Zr(10-10) [P6_3/mmc] deposited on NiSi(011) [Pnma]
functional: r2SCAN+rVV10
W_sep: 5.09 J/m²
minimum interfacial distance: 2.67 angstrom
work function of Zr minus that of NiSi: -0.960 eV

YSi/Si(111) metal-semiconductor junction
functional: r2SCAN with HSE06 band edges
electron barrier height: 0.441 eV
hole barrier height: 0.678 eV

interface of CaSnO3 with Sr0.5Pb0.5Sn0.5Ti0.5O3 on Sr0.5Pb0.5Sn0.5Ti0.5O3(001)
functional: a dielectric-dependent hybrid+SOC
VBM of CaSnO3 relative to Sr0.5Pb0.5Sn0.5Ti0.5O3: -1.49 eV
calculated bandgap of CaSnO3: 4.83 eV
calculated bandgap of Sr0.5Pb0.5Sn0.5Ti0.5O3: 3.82 eV

Bi(0001) [R-3m] deposited on CdF2(111) [Fm-3m]
functional: r2SCAN+rVV10
remark: this method failed a lab check: work of separation
W_sep: 0.415 J/m²